* bare bixbyite Y2O3(111), recoil ejection of O from the surface, individual trajectory of oxygen recoiling perpendicularly outward from the very top of the slab, initial kinetic energy 10.19 eV, 3 O–Y bonds to the surface, 0 K, 1.94 nm² cell: r2SCAN molecular dynamics greatest force pulling the O back 4.95 eV/Å, rise of the O at the greatest force 1.07 Å, angle of its flight from the normal (as the O comes clear) 13 degrees, kinetic energy of its lateral motion (as the O comes clear) 0.07 eV, kinetic energy of the slab (as the O comes clear) 0.38 eV, largest displacement in the slab (as the O comes clear) 0.21 Å